DFT results

Crystal & Case & Method & Result \\
\hline
Mg-doped monoclinic Hf0.5Zr0.5O2 (P21/c) with Mg on 3.12% of cation sites and charge-compensating vacancies on 1.56% of O sites & in-plane lattice fixed to the polar phase's (001) plane at +3% biaxial strain, most stable orientation of this phase, one Zr16Hf15MgO63 special quasirandom structure & r²SCAN+rVV10 & mean Born dynamical charge of Mg 2.26 e; mean Born dynamical charge of Hf 5.14 e; mean Born dynamical charge of Zr 5.21 e; mean Born dynamical charge of O -2.58 e \\
Mg-doped monoclinic ZrO2 (P21/c) with Mg on 3.12% of cation sites and charge-compensating vacancies on 1.56% of O sites & in-plane lattice fixed to the polar phase's (001) plane at +3% biaxial strain, most stable orientation of this phase, one Zr31MgO63 special quasirandom structure & r²SCAN+rVV10 & mean Born dynamical charge of Mg 2.28 e; mean Born dynamical charge of Zr 5.25 e; mean Born dynamical charge of O -2.62 e \\